Computed values

We ran PBE on PbSnSe2 in Pmm2 and found that its crystal density is 6.863 g/cc, its average nearest-neighbor distance is 2.971 Å, its lattice parameter a is 4.336 Å, its cell length b is 6.141 Å, its unit-cell parameter c is 4.396 Å and its avg. NN distance at the Se site (6 neighbors) is 3.085 Å.

When Co₂Cu₃ in R3̄m, rhombohedral (+0.5% biaxial strain in the (0001) plane) is calculated with MEAM (force field), the mean atomic volume is 11.7 Å³ per atom.

We ran r²SCAN on cubic VFeSb (on the lattice of NbFeSb) and found that its compression modulus is 72 GPa.

When YLuAl₂O₆ in P2₁/c, monoclinic is calculated with SevenNet-l3i5 (machine-learned potential), the lowest optical phonon frequency at Γ (imaginary shown as negative) is -91.88 cm^-1.

We ran WC on SiC3 in R3m and found that its calculated minimum vertical band gap is 3.003 eV.

We ran LDA on CuAu-I ordered InGaAs₂ in P4̄m2, tetragonal (remark: doubtful: the k-mesh, or the interpolation on it, may be too coarse) and found that its Voigt–Reuss–Hill shear modulus is 31.96 GPa, its modulus of elasticity (Hill average) is 82.59 GPa, its elastic stiffness coefficient c11 is 109.5 GPa, its elastic stiffness coefficient c12 is 37.29 GPa, its Poisson's ratio from the Hill-averaged bulk and shear moduli is 0.292 and its empirically predicted hardness H_V is 4.826 GPa.

When Cs₂AgBiBr₆ double perovskite (-0.75% uniaxial strain along [111]) is calculated with PBEsol (remark: doubtful), the conduction-band effective mass is 0.28 m0.

We ran PBE on an ultrathin sheet of WMoSe₃Te (+1.5% uniaxial strain in its plane, at right angles to a shortest lattice vector) and found that its calculated minimum vertical band gap is 1.244 eV.